Calculated properties

Within HISS, F interstitial defect in amorphous InGaZnO4 (site occupied as fluoride at defect charge -1, Zn cations 1.99, 2.08 and 2.44 Å from F, electron chemical potential at the CBM, ½F2 reference state) (remark: a learned potential made the glass; not checked against measurements; one site in one model) is found to have a defect formation energy E^f[X^q] for q = -1 of -3.62 eV.